Calculated properties

Within DFT-PBEsol, monoclinic Cd3 Pb1 Te4 (space group #8) is found to have an effective mass of electrons of 0.20 m_0.
Within MACE-MPA-0 (machine-learned potential), rhombohedral Cd1 La2 O6 Pb1 (space group #146) is found to have a V/N of 15.9 Å3/atom.
Within DFT-PBEsol, trigonal Cd1 Hg1 Se8 Zn6 (space group #156) (remark: doubtful: the gap is so narrow that the bands may be inverted) is found to have an effective mass of electrons of 0.05 m_0.
Within PET-OMAD-S (machine-learned potential), orthorhombic Au1 Ca1 Li1 (space group #44) is found to have an incompressibility of 41 GPa.
Within PBEsol+DMFT, tetragonal Al2 Ru1 (space group #139) (under uniaxial strain of +0.75% in the [001] direction) is found to have a maximum PM-phase persistent d-shell moment of 0.000 μB, a max. d-shell μ_inst of 1.383 μB and a quasiparticle mass enhancement 1/Z of 1.089.
Within DFT-HSE06, trigonal Cd3 Mg3 Se2 Te4 (space group #156) (-1% (0001) biaxial strain) is found to have a computed smallest valence-to-conduction band gap at the same k-point of 1.701 eV.
Within revPBE0, trigonal Mg2 Se1 Te1 (space group #156) (external pressure of 4.5 GPa) is found to have a computed smallest valence-to-conduction band gap at the same k-point of 3.592 eV.
cubic Ag1 Cd1 H6 Rh1 (space group #216) was studied in MS2, where its computed E_gap equals 2.25 eV.